## gaseous MnI(CO)4, name: tetracarbonyliodomanganese
ωB97X-D3(BJ) results
Mn–I distance: 2.524 Å
center-to-ligand d_min(Mn–C): 1.816 Å
longest Mn–C distance from the central atom to a ligand: 1.882 Å
smallest carbon–manganese–carbon angle: 92 deg
maximum C–Mn–C valence angle: 173 deg
smallest angle subtended at manganese by its carbon and iodine neighbours: 87 deg